Relaxed structures from a DFT study of Sb on Si's site next to a vacancy of Si in Si (Fd-3m)

They can include metastable forms and reference structures, such as a clean host or a free molecule. Learned potentials proposed many of the starting structures, and made any amorphous part.

A periodic cell (SbSi254, net moment 1 μB), relaxed in r2SCAN:
255
Lattice="-10.8885 10.8885 10.8885 10.8885 -10.8885 10.8885 10.8885 10.8885 -10.8885" pbc="T T T"
Si 9.527 9.527 -9.526
Si 10.886 8.164 -8.162
Si 9.527 6.8 -6.796
Si 6.81 9.526 -6.802
Si 12.247 9.523 -6.798
Si 9.525 12.249 -6.806
Si 10.897 5.454 -5.424
Si 8.17 8.164 -5.435
Si 10.882 10.887 -5.443
Si 9.528 4.085 -4.079
Si 6.802 6.798 -4.085
Si 12.257 6.823 -4.052
Si 9.532 9.529 -4.067
Si 6.794 12.253 -4.095
Si 14.969 4.148 -4.016
Si 10.897 2.74 -2.711
Si 16.333 2.739 -2.709
Si 8.166 5.445 -2.72
Si 5.438 8.159 -2.729
Si 10.9 8.178 -2.689
Si 2.727 10.888 -2.727
Si 8.144 10.889 -2.733
Si 5.441 13.614 -2.726
Si 2.725 16.338 -2.727
Si 13.626 5.552 -2.613
Si 9.526 1.367 -1.366
Si 14.975 1.371 -1.352
Si 6.801 4.077 -1.37
Si 4.08 6.779 -1.386
Si 9.522 6.811 -1.354
Si 1.372 9.522 -1.367
Si 6.792 9.525 -1.365
Si 4.082 12.252 -1.364
Si 9.482 12.267 -1.379
Si 1.37 14.979 -1.362
Si 12.256 4.112 -1.343
Si 10.885 0.003 -0.002
Si 16.337 0.004 0.001
Si 2.727 2.71 -0.006
Si 8.166 2.724 -0.002
Si 13.613 2.735 0.007
Si 0.02 5.428 -0.006
Si 5.439 5.434 -0.007
Si 10.886 5.462 0.012
Si 2.728 8.153 -0.011
Si 8.15 8.166 0
Si 0.02 10.888 0.001
Si 5.438 10.89 -0.001
Si 10.824 10.912 -0.023
Si 2.727 13.616 0.001
Si 8.144 13.622 -0.001
Si 0.016 16.347 0
Si 4.09 -1.361 1.362
Si 9.527 -1.362 1.361
Si 14.979 -1.362 1.361
Si 1.365 1.354 1.36
Si 6.807 1.36 1.361
Si 12.248 1.366 1.357
Si 17.696 1.367 1.36
Si -1.348 4.078 1.359
Si 4.082 4.074 1.359
Si 9.524 4.089 1.365
Si 14.969 4.102 1.369
Si 1.37 6.799 1.358
Si 6.792 6.8 1.358
Si 12.222 6.837 1.397
Si -1.34 9.528 1.36
Si 4.08 9.528 1.361
Si 9.505 9.525 1.363
Si 1.372 12.255 1.367
Si 6.792 12.254 1.364
Si -1.335 14.988 1.365
Si 4.083 14.98 1.365
Si 1.37 17.705 1.364
Si 5.449 -2.724 2.726
Si 10.886 -2.726 2.725
Si 16.338 -2.726 2.725
Si 2.721 -0.009 2.725
Si 8.167 -0.002 2.724
Si 13.614 0.002 2.712
Si 19.054 0.001 2.721
Si 0.007 2.715 2.724
Si 5.436 2.711 2.724
Si 10.888 2.726 2.721
Si 16.333 2.731 2.718
Si -2.703 5.445 2.723
Si 2.726 5.438 2.723
Si 8.141 5.431 2.722
Si 13.599 5.458 2.727
Si 0.016 8.166 2.723
Si 5.438 8.166 2.723
Si -2.684 10.892 2.737
Si 2.728 10.9 2.735
Si 8.15 10.888 2.723
Si 0.015 13.619 2.731
Si 5.438 13.617 2.729
Si -2.724 16.321 2.726
Si 2.726 16.342 2.73
Si 10.816 8.136 2.753
Si 4.085 -4.076 4.094
Si 6.808 -1.364 4.089
Si 12.259 -1.364 4.072
Si 4.079 1.352 4.089
Si 9.531 1.361 4.08
Si 14.971 1.366 4.074
Si 1.366 4.078 4.086
Si 6.792 4.071 4.085
Si 12.246 4.088 4.084
Si -1.345 6.805 4.083
Si 4.081 6.804 4.084
Si 9.476 6.783 4.106
Si -4.063 9.521 4.074
Si 1.37 9.531 4.09
Si 6.792 9.531 4.088
Si 12.221 9.492 4.052
Si 9.522 12.242 4.078
Si -1.334 12.254 4.099
Si 4.08 12.274 4.11
Si 1.369 14.986 4.099
Si 13.614 -2.729 5.435
Si 10.904 0 5.431
Si 16.327 0.001 5.435
Si -2.725 2.726 5.44
Si 8.169 2.722 5.441
Si 13.614 2.727 5.439
Si 0.008 5.442 5.447
Si 5.44 5.443 5.446
Si 10.879 5.443 5.446
Si -2.703 8.165 5.444
Si 13.599 8.162 5.431
Si 10.885 10.877 5.426
Si -2.719 13.607 5.444
Si 8.166 13.609 5.443
Si 5.443 -5.438 5.458
Si 2.725 -2.716 5.46
Si 8.164 -2.726 5.457
Si 5.445 -0.005 5.452
Si 2.722 2.716 5.451
Si 2.726 8.166 5.451
Si 8.141 8.166 5.458
Si 0.02 10.895 5.46
Si 5.439 10.896 5.454
Si 2.728 13.652 5.488
Si 6.794 -4.082 6.825
Si 12.258 -4.099 6.792
Si 4.083 -1.354 6.826
Si 9.553 -1.365 6.79
Si 14.971 -1.365 6.797
Si 1.35 1.359 6.807
Si 6.814 1.359 6.801
Si 12.258 1.362 6.798
Si -1.365 4.087 6.802
Si 4.084 4.082 6.807
Si 9.527 4.081 6.808
Si 14.974 4.089 6.8
Si -4.08 6.812 6.797
Si 1.366 6.803 6.811
Si 6.792 6.804 6.817
Si 12.246 6.805 6.801
Si -1.348 9.529 6.81
Si 4.082 9.53 6.814
Si 9.524 9.524 6.799
Si -4.094 12.238 6.78
Si 1.371 12.263 6.823
Si 6.801 12.259 6.812
Si 13.617 -5.488 8.125
Si 8.212 0.016 8.141
Si -5.444 13.598 8.149
Si 8.17 -5.444 8.17
Si 5.436 -2.714 8.202
Si 10.904 -2.731 8.158
Si 2.704 0.002 8.178
Si -0.012 2.723 8.165
Si 5.46 2.727 8.161
Si 10.905 2.728 8.16
Si -2.725 5.449 8.163
Si 2.722 5.438 8.173
Si 8.169 5.447 8.167
Si -5.444 8.171 8.157
Si 0.007 8.165 8.173
Si 5.436 8.165 8.178
Si 10.888 8.168 8.163
Si -2.724 10.89 8.155
Si 2.727 10.894 8.179
Si 8.166 10.89 8.165
Si 9.526 -9.523 9.521
Si 6.794 -6.78 9.54
Si 12.26 -6.823 9.514
Si 9.554 -4.099 9.523
Si 6.903 -1.39 9.467
Si 4.062 1.395 9.493
Si 9.558 1.366 9.523
Si -4.095 4.095 9.524
Si 1.35 4.081 9.53
Si 6.814 4.087 9.53
Si -6.806 6.814 9.523
Si -1.363 6.806 9.528
Si 4.079 6.8 9.537
Si 9.531 6.808 9.528
Si -4.081 9.529 9.522
Si 1.365 9.529 9.535
Si 6.807 9.527 9.529
Si -6.802 12.241 9.518
Si 1.358 -1.333 9.589
Si 4.055 -3.898 9.721
Si 10.885 -10.887 10.886
Si 8.164 -8.155 10.887
Si 5.435 -5.404 10.91
Si 8.205 -2.737 10.885
Si 2.704 2.711 10.886
Si 8.212 2.747 10.872
Si -0.007 5.443 10.89
Si 5.445 5.437 10.894
Si -5.45 5.454 10.888
Si -8.163 8.176 10.886
Si -2.723 8.168 10.887
Si 2.721 8.163 10.897
Si 8.167 8.165 10.89
Si -5.44 10.888 10.885
Sb 5.303 -0.223 11.111
Si 2.682 -2.452 11.207
Si 1.358 1.3 12.222
Si -1.357 4.067 12.248
Si 4.083 4.063 12.243
Si 6.826 -4.073 12.256
Si 6.903 1.422 12.279
Si -4.079 6.802 12.251
Si 1.359 6.798 12.254
Si 6.808 6.8 12.252
Si 2.682 -0.319 13.341
Si 5.478 -2.732 13.621
Si 0.011 2.689 13.599
Si 5.436 2.686 13.602
Si -2.718 5.435 13.613
Si 2.725 5.429 13.604
Si 4.055 1.167 14.787
Si 6.808 -6.797 14.965
Si 4.086 -4.069 14.957
Si -4.087 4.085 14.979
Si 1.368 4.052 14.954
Si 6.794 4.063 14.97
Si -1.362 6.797 14.977
Si 4.085 6.794 14.965
Si 2.737 2.614 16.226
Si 5.446 -5.436 16.325
Si 5.435 -0.021 16.292
Si 0.008 5.424 16.323
Si 5.443 5.431 16.327
Si 4.081 4.016 17.629
Si 4.08 -1.368 17.676
Si 1.367 1.343 17.665
Si -1.36 4.079 17.692
Si 2.725 -0.006 19.042
Si 0.008 2.711 19.037
Si 1.36 -1.357 20.411

A periodic cell (SbSi254, charge -1), relaxed in r2SCAN:
255
Lattice="-10.8885 10.8885 10.8885 10.8885 -10.8885 10.8885 10.8885 10.8885 -10.8885" pbc="T T T"
Si 8.178 10.882 -8.173
Si 14.981 6.787 -6.769
Si 6.809 9.532 -6.807
Si 10.884 5.441 -5.44
Si 13.6 8.131 -5.426
Si 8.167 8.167 -5.445
Si 5.449 10.895 -5.442
Si 9.526 4.08 -4.082
Si 14.971 4.07 -4.069
Si 6.805 6.81 -4.084
Si 12.246 6.788 -4.061
Si 4.086 9.531 -4.084
Si 9.576 9.529 -4.132
Si 6.819 12.258 -4.087
Si 4.08 15.001 -4.053
Si 8.195 10.886 -2.752
Si 16.332 2.713 -2.713
Si 8.167 5.448 -2.723
Si 13.61 5.431 -2.709
Si 5.445 8.168 -2.722
Si 10.889 8.167 -2.723
Si 2.725 10.892 -2.721
Si 5.452 13.625 -2.717
Si 2.723 16.382 -2.673
Si 4.092 1.397 -1.379
Si 9.525 1.36 -1.36
Si 14.97 1.353 -1.355
Si 6.809 4.086 -1.365
Si 12.249 4.075 -1.351
Si 4.085 6.806 -1.361
Si 9.528 6.81 -1.361
Si 1.368 9.528 -1.355
Si 6.822 9.531 -1.378
Si 4.089 12.255 -1.363
Si 1.361 14.973 -1.36
Si 16.334 -0.002 0.004
Si 2.712 2.741 -0.035
Si 8.187 2.74 -0.003
Si 13.611 2.716 0.008
Si 0 5.443 0.001
Si 5.443 5.44 0
Si 10.897 5.453 0.001
Si 2.724 8.164 0.004
Si 8.166 8.168 -0.001
Si 0.006 10.888 0.008
Si 5.453 10.89 -0.009
Si 2.726 13.615 0.002
Si 5.328 0.083 0.116
Si 1.476 1.245 1.278
Si 9.515 -1.354 1.368
Si 6.823 1.397 1.351
Si 12.247 1.357 1.364
Si 17.698 1.359 1.366
Si -1.313 4.034 1.363
Si 4.087 4.068 1.357
Si 9.54 4.097 1.361
Si 14.974 4.082 1.365
Si 1.362 6.801 1.366
Si 6.805 6.806 1.359
Si 12.257 6.811 1.362
Si -1.36 9.524 1.365
Si 4.086 9.529 1.358
Si 9.528 9.531 1.358
Si 1.365 12.252 1.364
Si 6.807 12.255 1.355
Si 4.076 14.984 1.368
Si 1.325 17.675 1.351
Si -1.347 20.412 1.357
Sb 3.402 -0.681 2.042
Si 16.334 -2.718 2.72
Si 8.151 0.004 2.727
Si 13.611 0.003 2.725
Si 0.095 2.627 2.678
Si 5.479 2.741 2.732
Si 10.888 2.722 2.724
Si 16.338 2.724 2.729
Si -2.693 5.415 2.72
Si 2.728 5.432 2.716
Si 13.614 5.446 2.725
Si 8.179 5.457 2.722
Si -0.003 8.161 2.729
Si 5.439 8.164 2.72
Si 10.894 8.174 2.722
Si -2.724 10.885 2.725
Si 2.718 10.887 2.725
Si 8.164 10.892 2.719
Si -0.001 13.61 2.724
Si 5.442 13.615 2.718
Si 2.717 16.347 2.727
Si -0.019 19.019 2.732
Si 5.328 -2.606 2.806
Si 1.476 -1.444 3.968
Si 4.166 1.245 3.968
Si 9.525 -4.082 4.083
Si 14.97 -4.077 4.076
Si 6.823 -1.371 4.119
Si 12.247 -1.359 4.079
Si -1.315 1.337 4.059
Si 9.522 1.361 4.083
Si 14.972 1.37 4.093
Si 1.385 4.037 4.059
Si -4.07 4.079 4.092
Si 6.822 4.105 4.087
Si 12.251 4.083 4.085
Si -1.357 6.791 4.092
Si 4.078 6.801 4.082
Si 9.535 6.815 4.083
Si -4.082 9.521 4.089
Si 1.351 9.526 4.093
Si 6.799 9.528 4.076
Si -1.362 12.247 4.085
Si 4.08 12.252 4.079
Si 1.361 14.976 4.083
Si -1.383 17.676 4.087
Si 0.095 -0.045 5.349
Si 2.766 2.627 5.349
Si 16.332 -5.436 5.435
Si 13.611 -2.714 5.438
Si 10.888 0.002 5.444
Si -2.691 2.705 5.428
Si 8.169 2.726 5.449
Si 0.016 5.413 5.428
Si 5.443 5.443 5.443
Si 10.892 5.445 5.445
Si 2.715 8.161 5.447
Si 8.157 8.167 5.435
Si -5.446 10.884 5.449
Si 5.436 10.888 5.438
Si -2.724 13.606 5.445
Si 2.719 13.61 5.444
Si 8.187 -2.726 5.462
Si 5.479 0.01 5.463
Si 13.614 2.739 5.462
Si -5.437 5.449 5.459
Si -2.727 8.158 5.459
Si -0.018 10.884 5.462
Si 5.447 16.311 5.462
Si 9.526 -6.804 6.802
Si 14.971 -6.792 6.792
Si 6.809 -4.087 6.808
Si 12.249 -4.074 6.797
Si 4.087 -1.365 6.791
Si 9.54 -1.361 6.819
Si 1.385 1.337 6.759
Si 6.822 1.364 6.827
Si 12.251 1.362 6.805
Si 4.081 4.034 6.756
Si -1.358 4.08 6.802
Si 9.53 4.084 6.807
Si -4.101 6.822 6.837
Si 1.352 6.791 6.801
Si 6.8 6.805 6.805
Si 12.25 6.806 6.807
Si -6.813 9.534 6.818
Si -1.391 9.53 6.835
Si 4.079 9.524 6.804
Si 9.513 9.527 6.792
Si -4.085 12.249 6.807
Si 1.359 12.247 6.806
Si 6.795 12.249 6.797
Si 0.016 2.705 8.135
Si 2.724 5.415 8.137
Si 10.87 8.163 8.145
Si -5.441 13.628 8.145
Si 10.884 -8.162 8.164
Si 8.167 -5.445 8.17
Si 13.61 -5.431 8.153
Si 5.443 -2.722 8.162
Si 10.897 -2.722 8.175
Si 2.728 -0.007 8.155
Si 8.179 0 8.18
Si 5.443 2.721 8.165
Si 10.892 2.723 8.168
Si -2.726 5.448 8.17
Si 8.162 5.443 8.165
Si -5.469 8.191 8.213
Si -0.015 8.158 8.171
Si 5.442 8.165 8.167
Si -8.171 10.893 8.181
Si -2.772 10.887 8.216
Si 2.718 10.885 8.168
Si 8.153 10.888 8.153
Si -0.001 13.606 8.168
Si 6.805 -6.806 9.532
Si 12.246 -6.784 9.51
Si 4.085 -4.083 9.528
Si 9.528 -4.084 9.532
Si 1.362 -1.356 9.523
Si 6.805 -1.363 9.528
Si -1.357 1.369 9.513
Si 4.078 1.359 9.523
Si 9.535 1.361 9.537
Si -4.101 4.115 9.544
Si 1.352 4.079 9.514
Si 6.8 4.082 9.527
Si -1.393 6.822 9.544
Si 4.079 6.788 9.51
Si 9.524 6.801 9.524
Si 1.355 9.521 9.526
Si 6.804 9.525 9.528
Si 12.213 9.518 9.509
Si 9.505 12.253 9.51
Si -6.851 6.901 9.623
Si -4.179 9.572 9.623
Si 8.167 -8.167 10.889
Si 5.445 -5.444 10.891
Si 2.724 -2.718 10.887
Si 8.166 -2.723 10.891
Si -0.003 0.006 10.883
Si 5.439 -0.002 10.887
Si -2.727 2.736 10.88
Si 2.715 2.724 10.883
Si 8.157 2.713 10.889
Si -0.015 5.449 10.881
Si 5.442 5.444 10.888
Si 10.87 5.423 10.885
Si -5.469 5.491 10.913
Si -2.769 8.191 10.913
Si 2.72 8.157 10.879
Si 8.17 8.167 10.889
Si -0.005 10.884 10.89
Si 10.869 10.898 10.853
Si -8.25 8.282 11.004
Si 1.351 1.37 12.249
Si 4.079 4.082 12.247
Si 9.513 4.07 12.25
Si 1.355 6.803 12.244
Si 6.804 6.805 12.248
Si 4.081 9.524 12.247
Si 6.822 -4.1 12.254
Si 4.086 -1.364 12.251
Si 6.799 1.353 12.251
Si -1.391 4.113 12.252
Si -4.179 6.901 12.295
Si 5.453 -2.731 13.612
Si 2.718 0.003 13.609
Si -0.018 2.739 13.607
Si 5.436 2.716 13.61
Si 2.718 5.446 13.607
Si 8.153 5.431 13.611
Si -2.772 5.493 13.609
Si -0.005 8.168 13.606
Si 4.089 -4.085 14.978
Si 1.365 -1.359 14.974
Si -1.362 1.362 14.97
Si 4.08 1.357 14.974
Si -4.085 4.085 14.971
Si 1.359 4.083 14.97
Si 6.795 4.075 14.972
Si 2.726 -2.72 16.337
Si -0.001 0.002 16.333
Si -2.724 2.723 16.329
Si 2.719 2.722 16.332
Si -0.001 5.445 16.329
Si 1.361 1.361 17.699
